Simulation summary

Task: estimate the r²SCAN+rVV10 with independent particles and HSE06's gap, where absorption reaches 1 per μm result for YAgTe2 in P-421m (remark: 0.50 eV above the gap).
Answer: photon energy at which absorption reaches 1 per μm 1.95 eV

Q: What does r²SCAN+D4 with independent particles and HSE06's gap, where absorption reaches 1 per μm give for Sb2Te2S in R-3m (remark: 0.37 eV above the gap)?
A: The photon energy at which absorption reaches 1 per μm is 0.87 eV.